Simulation summary

r2SCAN+rVV10 run on In2SbTe (P4/mmm), (110) surface finished: vacuum work function = 4.51 eV
DFT (r2SCAN) run on InSnBr3 (Pnma) finished: cell volume per atom = 34.6 Å³/atom
DFT (r2SCAN) run on ErCd2 (P6/mmm) finished: formation energy per atom = -0.36 eV per atom
vdW-DF-cx run on alpha-GeSe finished: calculated density = 5.61 g/cm^3, energy relative to competing phases = 7 meV atom⁻¹ [experiment: density 5.6 g/cm³]
DFT (PBEsol) run on Ti2VC3 (No. 194) finished: shear modulus G = 160 GPa, Young's modulus = 404 GPa
DFT (r2SCAN) run on ZrTa2C2 (No. 166) finished: shear modulus G = 166 GPa, Young's modulus = 408 GPa
r2SCAN+rVV10 run on BaHgPF (No. 129) finished: cell volume per atom = 22.0 Å³/atom
DFT (r2SCAN) run on ZnAl2SiN4 (No. 36) finished: net magnetization = 0.00 μB per atom
hybrid DFT (HSE06) run on TlAcTe2 (R-3m) finished: computed bandgap energy = 1.71 eV
DFT (PBEsol) run on VNi12Si3 (Im-3m) finished: B0 = 241 GPa
DFT (r2SCAN) run on (10-11) Mo2Tc2C3 surface (No. 194) finished: surface energy per unit area = 3.22 J m⁻²
r2SCAN+U run on Cu3Ni2SbO6 (C2/m), (010) surface, on: cation finished: adsorption energy for CO bound to a cationic metal or metalloid centre = -0.69 eV